Crystal & System & Theory & Remark & net potential-energy increase ΔE_p after 184.28 fs [eV] & net potential-energy increase ΔE_p after 237.38 fs [eV] \\
\hline
β-Si3N4(0001) with 6.0 NH2 and 6.0 NH per nm², then modified (added HF: 0.7 per nm²) & recoil ejection of SiF(NH2) from the surface, kick along the outward normal to the group SiF(NH2) as a whole, which has 2 Si-N bonds to the surface and whose Si lies 1.57 Å below the highest atom, 1.50 nm² cell at 0 K, one trajectory after a recoil of 13.35 eV & r²SCAN molecular dynamics & may be off, as the trajectory didn't conserve energy well & 8.05 & 8.50 \\